First-principles data

According to PBEsol, ordered Zr0.5Ti0.5C (space group #164) has a ΔE_f of -0.78 eV atom⁻¹.